{"compound": "amorphous SiO2 with a surface OH density of 4.1 nm⁻²", "system": "Si atom (in C6H16NSi; bonded to 2 H and N, and to O of the surface) of reacted SiH3(NiPr2) (split into C6H16NSi (on O) and H (on Si)), 0.69 nm⁻² coverage", "method": "HSE06 ΔSCF on r²SCAN+rVV10 geometries", "remark": "its lab check passed, but had no case like this; one small patch, and a learned potential made the glass; the surface is metastable, as it has a lower form; other products may be lower", "E_B(Si 2p3/2) (adsorbate-free surface E_vac = 0, calibrated to one experimental line) [eV]": 107.57, "binding energy offset of the silicon 2p3/2 photoemission peak from the substrate's own peak [eV]": -1.35}
{"compound": "Si(100)-p(2×2) (clean, buckled dimers)", "system": "Si atom (bonded to 3 C and N) of intact adsorbed SiMe3(NMe2), 0.85 nm⁻² coverage", "method": "r²SCAN ΔSCF on r²SCAN+rVV10 geometries", "remark": "its lab check passed, but had no case like this", "E_B(Si 2p3/2) (adsorbate-free surface E_vac = 0, calibrated to one experimental line) [eV]": 106.70, "binding energy offset of the silicon 2p3/2 photoemission peak from the substrate's own peak [eV]": 2.45, "Si 2p3/2 CLS in the initial-state approximation, relative to the substrate peak [eV]": 0.90, "screening component of the substrate-referenced silicon 2p3/2 binding-energy shift [eV]": 1.55}